First-principles data

1. NiSc$_2$Se$_5$ in P$\bar{3}$m1, #164: r2SCAN+rVV10 heat of formation -1.25 eV per atom
2. MgNiAs in Pnma, #62, (100) face, NM calculation: r²SCAN surface formation energy 0.97 J m⁻²